We ran r2SCAN+rVV10 on the magnesium niobium oxide Mg₃Nb₆O₁₁ [P-3m1] and found that its formation energy is -2.73 eV per atom.

When GaGe₂Sb [I-42d] is calculated with r2SCAN meta-GGA, the formation energy is -0.01 eV per atom.